compound & symmetry & system & method & calculated band gap [eV] \\
\hline
AlGaHgS₃Se & No. 1 & -3% biaxial strain in the (010) plane, other dimensions held & HISS & 3.09 \\
CaN₂Zr & No. 166 & -0.5% biaxial strain in the (0001) plane & HSE06 hybrid DFT & 1.39 \\
AlGa₃P₂Sb₂ & No. 35 & - & DFT-LDA & 0.17 \\
SnPbInI7 & Cm & - & TPSS & 1.55 \\